Simulation summary

[DFT (r2SCAN)] hexagonal Cu3Ta4 (space group P6/mmm, no. 191): states at the Fermi level = 0.68 per eV per atom
[DFT (r2SCAN)] MgO (space group P63mc): electron density of states mass = 0.36 m_e, effective density of conduction states at 300 K = 5.5e+18 per cm³, distance to the next conduction band = 1.83 eV, hole mass = 3.1 m_e, hole density of states mass = 4.9 m_e, effective density of valence states at 300 K = 2.7e+20 per cm³
[DFT (r2SCAN)] tetragonal ZnNiCo2N (space group P4/mmm, no. 123): formation energy = -0.09 eV per atom
[r2SCAN+rVV10] cubic Cd3CaCs4Br12 (space group Im-3m, no. 229): field gradient Vzz (Cs) = 0.71 ×10²¹ V/m², field gradient's asymmetry (Cs) = 0.00, quadrupole coupling size (Cs) = 0.059 MHz, highest NQR line (Cs) = 0.013 MHz, field gradient Vzz (Ca) = 0.00 ×10²¹ V/m², field gradient Vzz (Cd) = -1.92 ×10²¹ V/m²
[DFT (r2SCAN)] Zr2Ni4AlSb (space group P-3m1): mean interband ε2 from 800 to 2500 nm = 22
[DFT (r2SCAN)] tetragonal RhNiCo2 (space group I4/mmm, no. 139): electrons per atom (filled shells, Co 3d) = 7.6, band centre from the Fermi level (filled shells, Co 3d) = -3.09 eV, electrons per atom (filled shells, Ni 3d) = 8.8, band centre from the Fermi level (filled shells, Ni 3d) = -2.24 eV, electrons per atom (filled shells, Rh 4d) = 8.4, band centre from the Fermi level (filled shells, Rh 4d) = -3.21 eV
[r2SCAN+rVV10] orthorhombic BiLi4Rb2Sb (space group Pmm2, no. 25): field gradient Vzz (Bi) = 18.5 ×10²¹ V/m², field gradient's asymmetry (Bi) = 0.56, quadrupole coupling size (Bi) = 188 MHz, highest NQR line (Bi) = 30.6 MHz, field gradient Vzz (Sb) = 7.24 ×10²¹ V/m², field gradient's asymmetry (Sb) = 0.34
[r2SCAN+U] trigonal NiSr3Ge2O8 (space group P-3m1, no. 164): mean spins with what they induce (Ni) = 2 μB
[r2SCAN+rVV10] monoclinic UScBr6 (space group C2/m, no. 12): mean electron effective mass = 2.00 electron masses
[DFT (r2SCAN)] A15 AuZr3: states at the Fermi level per eV per atom of its element (Zr 4d) = 1.04, states at the Fermi level per eV per atom of its element (Au 5d) = 0.11
[DFT (r2SCAN)] monoclinic Zn6Ag2Pt (space group C2/c, no. 15): states at the Fermi level per eV per atom of its element (Pt 5d) = 0.18, states at the Fermi level per eV per atom of its element (Ag 4d) = 0.032, states at the Fermi level per eV per atom of its element (Zn 3d) = 0.005
[DFT (r2SCAN)] LiLaOTe (space group P4/nmm): mean electron effective mass = 1.20 electron masses
[DFT (r2SCAN)] rhombohedral ZnAuPdLa (space group R3m, no. 160): calculated band gap with spin-orbit coupling = 0.00 eV
[DFT (r2SCAN)] cubic AlGaPd (space group F-43m, no. 216): nearest neighbours (Pd–Al) = 2.56 Å, nearest neighbours (Pd–Ga) = 2.56 Å
[DFT (r2SCAN)] hexagonal Zr10Si3Sb3 (space group P-62m, no. 189): elastic constant (C11) = 202 GPa, elastic constant (C12) = 118 GPa, elastic constant (C13) = 53.4 GPa, elastic constant (C33) = 239 GPa, elastic constant (C44) = 42.7 GPa
[DFT (r2SCAN)] tetragonal AuRhSc2 (space group P4/mmm, no. 123): shear modulus = 36.8 GPa, Young's modulus = 101 GPa, Poisson ratio = 0.37, density = 9.00 g/cm³, hydrostatic bulk modulus = 131 GPa, universal anisotropy index = 0.52